First-principles data

When NbMo3Co4Si4 [P1] is calculated with r²SCAN, the calculated density is 8.27 g cm⁻³, the decomposition energy (negative if stable) is -6 meV atom⁻¹, the E_coh is 5.57 eV/atom and the DOS(EF) is 0.42 per eV per atom. We ran r²SCAN on Zr2Ge3Te [Cmcm] and found that its K0 is 51 GPa.